First-principles data

Calculations on Au₆Zn₈Ge (R3̄) with DFT (r2SCAN) yield a single-crystal elastic constant C11 of 143 GPa, a single-crystal elastic constant C12 of 94.0 GPa, a single-crystal elastic constant C13 of 84.7 GPa, a single-crystal elastic constant C33 of 161 GPa, a single-crystal elastic constant C44 of 28.3 GPa and a single-crystal elastic constant C14 of -0.3 GPa. With DFT (r2SCAN), we obtain for Al₂O₃ (C2/c) a single-crystal elastic constant C11 of 336 GPa, a single-crystal elastic constant C12 of 161 GPa, a single-crystal elastic constant C13 of 163 GPa, a single-crystal elastic constant C22 of 332 GPa, a single-crystal elastic constant C23 of 168 GPa and a single-crystal elastic constant C33 of 301 GPa. Calculations on Zr2PdGe2 (C2/m) with DFT (r2SCAN) yield a single-crystal elastic constant C44 of 81.2 GPa, a single-crystal elastic constant C55 of 80.9 GPa, a single-crystal elastic constant C66 of 79.3 GPa, a single-crystal elastic constant C15 of 3.9 GPa, a single-crystal elastic constant C25 of 6.5 GPa and a single-crystal elastic constant C35 of 2.4 GPa. Calculations on O'3-NaNiO₂ (C2/m) with r²SCAN+U yield a single-crystal elastic constant C44 of 72.3 GPa, a single-crystal elastic constant C55 of 73.2 GPa, a single-crystal elastic constant C66 of 87.4 GPa, a single-crystal elastic constant C15 of 0.5 GPa, a single-crystal elastic constant C25 of 21.8 GPa and a single-crystal elastic constant C35 of 10.4 GPa.